According to r2SCAN, Ba3La2Bi3 (P-4m2) has a calculated band gap of 0.00 eV.
At the r2SCAN level, ordered Sn0.5Si0.5O2 (P2) (-2% uniaxial deformation along [010]) (remark: doubtful) shows a hole mass (harmonic mean over directions) of 6.013 m_e.
At the optB88-vdW level, BiGaSe2Te (Cm) shows a formation energy of -0.38 eV per atom.
According to PBEsol, ZrCuSiAs (P4/nmm) has a density of states within about 0.2 eV of the Fermi level of 0.186 states/eV per atom.